DFT results

AuMn2NaP2 (I4mm), transition: Néel / r²SCAN / energy of disordered spins above the order 271 meV per spin / share of their size that disordered spins keep 102 % / change of pressure as the spins disorder 1.4 GPa